Simulation summary

r2SCAN run on orthorhombic Sc3Rh (Pnma, #62) finished: Re εr at 633 nm wavelength = -1.3, imaginary dielectric function ε2(633 nm) = 19
r2SCAN run on cubic Cu2HfIn (Fm-3m, #225) finished: Re εr at 633 nm wavelength = -0.40, imaginary dielectric function ε2(633 nm) = 20